## vacancy–substitutional complex V_Se–Al_W in a freestanding 2H-WSe2 sheet
HSE results
remark: a lower bound, as the guest's own compounds aren't counted; not checked against measurements
energy of formation when neutral, tungsten-rich, taking aluminum from its fcc crystal: 3.43 eV
energy of formation when neutral, selenium-rich, taking aluminum from its fcc crystal: 2.46 eV